compound & symmetry & theory & remark & result \\
\hline
Tl3NbTe4 & I-43m & HSE & - & net spin moment 0.00 μB per atom \\
BaB2OF6 & C2/c & GGA-PBE & - & net spin moment 0.00 μB per atom \\
W2Se7 & P3m1 & r2SCAN+rVV10 & - & ΔE_f -0.33 eV per atom \\
RhF6 & Im-3m & r²SCAN & - & net spin moment 0.00 μB per atom \\
ZrBeSi & P6_3/mmc & r²SCAN & - & net spin moment 0.00 μB per atom \\
Gd3C2F & P-3m1 & r²SCAN & the magnetic order is undecided & net spin moment 3.50 μB per atom \\
RbFeTe2 & I4/mcm & GGA-PBE & - & ΔE_f -0.37 eV per atom \\
Be2MnO3 & Aea2 & r2SCAN+U & - & volume 8.7 Å^3/atom \\
Al2(HPO4)(H2PO4)(PO4) & P1 & r²SCAN & - & volume 13.2 Å^3/atom \\
MnRuO4 & P2_1/c & PBE, unrelaxed & - & mean altermagnetic band splitting calculated with PBE 0.070 eV; PBE maximum altermagnetic splitting ΔE_max 0.59 eV; maximum spin polarization of the current over all directions (PBE) 34 %; highest magnetic moment on any atomic site at the PBE level 2.23 Bohr magnetons \\
YIrGa & P-62m & r²SCAN & - & shear modulus of elasticity 40 GPa; E-modulus 108 GPa \\
LaAuO3 & Ama2 & HSE & - & net spin moment 0.00 μB per atom \\